| Compound | Space group | System | Functional | Remark | Result |
|---|---|---|---|---|---|
| C15 Co2Nb | No. 227 | +3% axial strain along [001] at fixed cross-section | DFT (r2SCAN) | - | density of states N(E) averaged over approximately EF ± 0.2 eV 1.541 states/eV per atom; energy difference ΔE with respect to the unstrained lattice 12.64 meV atom⁻¹; uniaxial stress σ (positive in tension) 10.74 GPa |
| CuSnPAs | I212121 | - | hybrid DFT (HSE06) | - | density of states N(E) averaged over approximately EF ± 0.2 eV 0.419 states/eV per atom |
| CaMgSn2Al | I-4m2 | - | DFT (PBEsol) | - | density of states N(E) averaged over approximately EF ± 0.2 eV 0.336 states/eV per atom |
| Lu3InC | Pm-3m | +1.6% biaxial strain in the (110) plane, other dimensions held | DFT (PBEsol) | - | density of states N(E) averaged over approximately EF ± 0.2 eV 0.139 states/eV per atom; energy difference ΔE with respect to the unstrained lattice 7.275 meV atom⁻¹; average of the two in-plane principal stresses (tension taken as positive) 3.537 GPa |
| InNi2CoSb | No. 156 | - | vdW-DF-cx | - | density of states N(E) averaged over approximately EF ± 0.2 eV 0.819 states/eV per atom |
| AlCu4 | No. 166 | +5.4% [0001]/[11-20] shear strain | WC | - | density of states N(E) averaged over approximately EF ± 0.2 eV 0.317 states/eV per atom; energy difference ΔE with respect to the unstrained lattice 5.918 meV atom⁻¹; σ_shear 2.954 GPa |
| Au2PbBaAs2 | No. 164 | ε_biax = +1.6% in the (11-20) plane | AM05 | - | density of states N(E) averaged over approximately EF ± 0.2 eV 0.183 states/eV per atom |
| Ag3NiO6 | No. 65 | lattice fixed to that of NiCu3O6 | vdW-DF | - | density of states N(E) averaged over approximately EF ± 0.2 eV 0.780 states/eV per atom |
| NaFe2BiO6 | R3 | no spin | DFT (r2SCAN) | - | density of states N(E) averaged over approximately EF ± 0.2 eV 1.337 states/eV per atom; relative energy vs. the run started from ferromagnetic order 1277 meV per Fe atom |
| Ni2B | No. 140 | - | DFT (LDA) | - | density of states N(E) averaged over approximately EF ± 0.2 eV 0.607 states/eV per atom |
| Nb5Ta2 | No. 139 | - | OFR2 | - | density of states N(E) averaged over approximately EF ± 0.2 eV 1.474 states/eV per atom |
| NbBaAs2 | No. 166 | lattice fixed to that of BaNbP2 | OFR2 | - | density of states N(E) averaged over approximately EF ± 0.2 eV 0.611 states/eV per atom; ⟨vF⟩ 3.635 10⁵ m/s |
| PdFe4Hf | No. 216 | - | LAK | - | density of states N(E) averaged over approximately EF ± 0.2 eV 0.725 states/eV per atom; spin polarization near the Fermi level -66.87 %; largest local magnetic moment (spin contribution) 2.695 μ_B |
| ZnMnB | No. 65 | - | hybrid DFT (HSE06) | doubtful: it relaxed to a cell whose proportions differ from the given one's by over 8% | density of states N(E) averaged over approximately EF ± 0.2 eV 0.285 states/eV per atom; spin polarization near the Fermi level -31.76 %; largest local magnetic moment (spin contribution) 3.522 μ_B |
| Cu2GaAlO2Se2 | C2 | - | DFT (PBEsol) | - | density of states N(E) averaged over approximately EF ± 0.2 eV 0.060 states/eV per atom |
| tetragonal YC2 | - | - | DFT (PBEsol) | - | density of states N(E) averaged over approximately EF ± 0.2 eV 0.247 states/eV per atom; ⟨vF⟩ 9.546 10⁵ m/s |